Computed values

formula & space group & system & theory & remark & result \\
\hline
TeZn & #216 & phosphorus atom occupying a tellurium lattice site (PTe), charge -1, Td symmetry, local vibrational mode: the highest of 2, 3-fold degenerate & PBEsol at r2SCAN's lattice & - & harmonic vibrational frequency (64-site supercell, single k-point) 331 cm^-1 \\
5-fold site of α-AlF3(01-12) & - & reaction Al(SCH3)2* + F* + CH3SH(g) → Al(SCH3)3* + HF(g) at a top Al atom (originally bonded to 5 F), A = 1.92 nm² per surface cell & HSE06-D3(BJ)//r2SCAN+rVV10 & not checked against measurements; a state may be metastable & ligand uptake energy (negative = exothermic) 1.85 eV \\
Nb-doped MgZnO2 (Pmc2₁), 6.25% Nb_Zn, 1.3×10²¹ cm⁻³ & - & chemically ordered alloy, periodic neutral impurities, r2SCAN lattice of the undoped host, spin-orbit coupling neglected & HSE06 on r2SCAN geometries & not checked against measurements & average majority-spin Nb d-level energy in the conduction band above the valence-band edge 6.37 eV; low-energy edge of the majority-spin niobium d level in the conduction band, referenced to the valence band top 6.25 eV; E_top(majority-spin Nb d, CB) − E_VBM 6.49 eV; fractional occupation of the majority-spin Nb d level in the CB 0.0 %; Nb-projected weight of the spin-majority Nb d states in the conduction band 64 % \\
reaction Si3H8* → SiH3SiH2* + SiH3* on Si-terminated IrSi(011) (axes b < a < c) precovered with 5.1 F per nm² & - & lateral cell area: 1.57 nm² & RPBE//rev-vdW-DF2 & the surface itself rearranges; only an estimate, as no saddle converged; the clean surface's value is doubtful; further bonds break past the saddle & TS energy shift, covered minus clean surface, gas-referenced 0.14 eV \\
Al3Hf & #139 & freestanding nanowire (growth direction [110], diameter 0.97 nm), D0₂₂ structure, 24 atoms per repeat, Al18Hf6, 300 K, current along the wire axis & RPBE on rescaled r2SCAN geometries & not checked against measurements & ballistic conductance at -0.2 eV relative to the Fermi level 2.74 G₀; ballistic conductance at -0.1 eV relative to the Fermi level 4.13 G₀; ballistic conductance at +0.1 eV relative to the Fermi level 4.90 G₀; ballistic conductance at +0.2 eV relative to the Fermi level 3.93 G₀ \\
α-quartz O2Si & - & magnesium–phosphorus complex (MgSi–PSi), N↑ − N↓ equivalent to 0 μB at q = +1 and 1 μB at q = 0, higher-lying local minimum at q = 0 & HISS & it has rearranged away from the named sites; a lower electronic state was found; such values missed their lab check & relaxation energy in charge state +1, from the equilibrium geometry of charge state 0 3.42 eV; relaxation energy in charge state 0, from the equilibrium geometry of charge state +1 6.07 eV \\
aqueous-phase oxidation of the Ge-Ge bond of Ge(OH)3-GeH3 (Ge cluster model) by PAA + HF & - & 3 extra waters included explicitly, relative to the preassociated etchant at 1 M, multistep oxidation path & r2SCAN-D4/SMD//B3LYP-D4 & this method missed its lab check; the change with temperature is unreliable; ωB97M-V's barriers for Ge and SiGe are far above those from measured etch rates & base-10 logarithm of the per-bond Eyring rate in s⁻¹ at 80 °C and a pre-associated etchant concentration of 1 mol L⁻¹ 0.3 \\
corundum (Al2O3) & - & zinc–zirconium complex (ZnAl–ZrAl), charge -1, spin 1/2, about C1 symmetry, nucleus: O with 2 Al at 1.78 to 1.88 Å, 1 Zn at 1.95 Å and 1 Zr at 2.14 Å, 2.14 Å from the atom with the most spin & PBEsol on HSE06 geometries & - & ¹⁷O hyperfine coupling (Axx + Ayy + Azz)/3 -11.5 MHz; ¹⁷O anisotropic hfi parameter (A∥ − a)/2 -3.72 MHz; ¹⁷O CQ 2.39 MHz; net unpaired spin inside the atomic Voronoi polyhedron 0.042 electrons \\
amorphous Ga-Zn-O with Ga:Zn = 1:1 & - & Ga atom (with a share of the trapped electrons; neighbours O at 1.84, 1.97 and 2.02 Å; nearest metal Zn at 2.33 Å; 2.67 Å from the defect) at interstitial H (charge -1; as a hydroxyl; nearest metals Zn at 2.4 Å, Zn at 2.4 Å, Zn at 2.5 Å, Zn at 2.6 Å and Ga at 2.7 Å) & r2SCAN & such values missed their lab check; a learned potential made the glass; metals trap two of the electrons; includes a lasting rearrangement of the glass & ⁷¹Ga quadrupolar coupling constant C_Q -32.0 MHz; quadrupolar asymmetry parameter ηQ 0.88 \\
Ni(CH2CHCH2)2 adsorbed on Si-terminated NiSi2(111) precovered with 15.6 Ni per nm² & - & 1.15 nm² cell & rev-vdW-DF2 & this method missed its lab check on clean surfaces; an adsorbed state may be short-lived; it binds differently on the clean surface & coverage-induced change in adsorption energy from the clean surface (positive if weaker) 0.49 eV \\
amorphous In-Zn oxide (In:Zn = 2:1) & - & O atom (bonded to 4 Zn; to 1 In and 3 Zn without the defect; 2.70 Å from the defect) at interstitial H (charge -1; as a hydroxyl; nearest metals Zn at 2.4 Å, Zn at 2.6 Å, In at 2.7 Å, In at 2.8 Å and In at 2.8 Å) & HSE06 on r2SCAN geometries & such values missed their lab check; a learned potential made the glass; it may ionize in a larger cell; metals trap two of the electrons, and in HSE06 such forms are almost never as stable as charge +1 & ¹⁷O quadrupole coupling constant (C_Q) -2.39 MHz \\
AlCTa2 & #194 & vacancy-mediated migration of tin, occupying the Al lattice site, associated with a missing Al atom & RPBE on r2SCAN geometries & the same calculation in r2SCAN missed its lab check & activation energy of diffusion at a fixed vacancy concentration 0.36 eV \\